Calculated properties

compound & system & theory & remark & result \\
\hline
surface reaction HI_ad → H_ad + I_ad on Mo(110) in the presence of 10.7 preadsorbed F per nm² & 1.12 nm² of surface per periodic cell & rev-vdW-DF2 & this method missed its lab check on clean surfaces' barriers; an adsorbed state may be short-lived; the layer has a lower arrangement that the search missed; the layer rearranges into a higher form than its reference, and a lower one may exist; the saddle is mainly another motion than the bond's breaking; the top lies below the separated reactants or products & Ea from the adsorbed reactant -0.04 eV \\
β-H elimination from adsorbed CpRu(CO)2(C2H5) to CpRu(CO)2(C2H4)* + H* on Ru(101̄5) precovered with 4.1 C₂H₅/nm² & 1.69 nm² of surface per periodic cell & RPBE//rev-vdW-DF2 & the reactant is unbound in this method, so this means little & Ea from the adsorbed reactant 1.23 eV \\
decomposition of surface-bound Al(CH₃)Cl to surface-bound Al(CH₃) and chlorine adatom on Rh(100) & - & optB88-vdW//rev-vdW-DF2 & the same calculation in rev-vdW-DF2 missed its lab check; the path may rise further; only an estimate, as no saddle converged & Ea from the adsorbed reactant 0.40 eV \\
HCOOH* → CHOH* + O* on Ir(111) with 2.5 Me-amd per nm² & 1.61 nm² cell, Me-amd: N,N'-dimethylacetamidinate & optB88-vdW//rev-vdW-DF2 & the same calculation in rev-vdW-DF2 missed its lab check on clean surfaces' barriers & Ea from the adsorbed reactant 1.04 eV; reverse activation barrier from the separately adsorbed products 0.53 eV \\
the reaction Al(C2H5)2F* → Al(C2H5)2* + F* on Al/Ru-terminated RuAl(110) & - & optB88-vdW//rev-vdW-DF2 & the same calculation in rev-vdW-DF2 missed its lab check; the top lies below the separated reactants or products & Ea from the adsorbed reactant 0.50 eV; ETS − E(gas-phase reactant) -1.51 eV \\